| Formula | System | Functional | Remark | Result |
|---|---|---|---|---|
| beta-trisilicon tetranitride | interstitial Mg atom, charge +2, no free-carrier scattering, averaged over directions | PBEsol (partly with r2SCAN force constants) + T-matrix and Boltzmann transport | the same calculation in r2SCAN missed its lab check on dopants that give free carriers; the defect's scattering is probably a little low; this method makes the pure crystal's conductivity far too high; a defect's relative effect may be much too large; rough, as an atom is too loosely held to be harmonic | threshold defect concentration (lowering the lattice thermal conductivity at 300 K by 10%) 2.3e+19 cm⁻³; threshold defect concentration (lowering the lattice thermal conductivity at 300 K by 50%) 3.1e+20 cm⁻³ |
| NF3 adsorbate on the Ti-terminated face of bare TiN(111) | coverage 1.08 per nm², reacted: split into N (on Ti) and 3 × F (on Ti), 3 F-N bonds opened | r2SCAN+rVV10 | this method missed its lab check; the slab's magnetism is unchecked; the slab's magnetism is probably much exaggerated; other products may be lower | reactive adsorption energy from the gas (negative if exothermic) -17.80 eV |
| amorphous In-Ga-Zn oxide (In:Ga:Zn = 1:1:4) | O atom (bonded to 1 In, 1 Ga and 2 Zn at 1.82 to 2.53 Å), defect-free, quenched sample 4 | r2SCAN with semicore states | such values missed their lab check; a learned potential made the glass | quadrupole coupling C_Q of ¹⁷O -3.57 MHz |
| amorphous InGaZnO4 | O atom (neighbours Ga at 1.89 Å (which has 4 O), Zn at 2.04 Å (4 O), In at 2.19 Å (5 O), In at 2.36 Å (6 O)), defect-free, quenched sample 1 | LAK ΔSCF on r2SCAN geometries | not checked against measurements; a learned potential made the glass | core-level O 1s binding-energy shift (relative to its element's mean in the defect-free film) 0.30 eV |